Calculated properties

| Compound | Space group | System | Theory | Remark | Result | observed |
|---|---|---|---|---|---|---|
| CsCl-type ZnZr | - | (111) facet | DFT-r2SCAN | - | surface energy 1.9 J/m2 | - |
| monoclinic Rh2Ca5 | C2/c, no. 15 | - | DFT-r2SCAN | - | formation energy -0.3 eV/atom | - |
| rhombohedral Mo2VTi2 | R-3m, no. 166 | (10-14) facet | DFT-r2SCAN | - | work function 3.5 eV | - |
| hexagonal lithium tetrahydridoborate | P63mc, no. 186 | - | DFT-r2SCAN | - | formation energy -0.3 eV/atom | LiBH4 (Pnma): formation enthalpy -190.8 kJ/mol (298 K) |
| Tb2Te3 | Fddd | - | DFT-HSE06 | 4f levels left out | theoretical band gap 1.2 eV | - |
| monoclinic GaCa3N3 | C2/m, no. 12 | - | DFT-r2SCAN | - | volume 15 Å³/atom | - |
| trigonal Mg2SrSb2 | P-3m1, no. 164 | - | DFT-HSE06 | - | theoretical least direct gap 2.18 eV; theoretical band gap with spin-orbit coupling 1.28 eV | - |
| orthorhombic InScSe3 | Cmc21, no. 36 | - | r2SCAN+rVV10 | - | volume 26 Å³/atom | - |